Crystal	Symmetry	Theory	Remark	Formation energy [eV/atom]
FeRhNi2	P4/mmm	TPSS	doubtful: it includes the strain energy of another functional's geometry	-0.06